- trigonal AlGaNAs [P3m1, trigonal]: PBEsol density of states within about 0.4 eV of the Fermi level 0.120 states/eV per atom
- cubic Al12ScMg16 [I-43m, cubic], Sn_Mg (16-fold site), 1 in 16: LDA density of states within about 0.4 eV of the Fermi level 0.384 states/eV per atom
- monoclinic dititanium carbide [C2/m, monoclinic], O_C, 1 in 12: PBE density of states within about 0.4 eV of the Fermi level 0.685 states/eV per atom
- monoclinic NbSiC2 [Cm, monoclinic]: r²SCAN density of states within about 0.4 eV of the Fermi level 0.318 states/eV per atom